Calculated properties

At the r²SCAN+rVV10 level, NaLa$_3$I$_4$ [P$\bar{3}$m1] shows a magnetic moment per atom of 0.00 Bohr magnetons per atom.